Simulation summary

Compound	Symmetry	Functional	ρ_calc [g/cc]	Energy relative to competing phases [meV atom⁻¹]
DyNaSe2	R-3m	r2SCAN+rVV10	5.70	-151